DFT results

| Formula | Symmetry | Case | Method | Al-As bond length (most elongated bond of this type) under a shear strain of 38.5% [Å] | Al-As bond length (most elongated bond of this type) under a shear strain of 42% [Å] | Al-As bond length (most elongated bond of this type) under a shear strain of 45.5% [Å] |
|---|---|---|---|---|---|---|
| AlAs | F-43m | under a constant hydrostatic pressure of 4 GPa, in shear on (111) along [11-2], other stresses relaxed, stress and strain counted from the hydrostatic state | r2SCAN meta-GGA | 2.478 | 2.486 | 2.493 |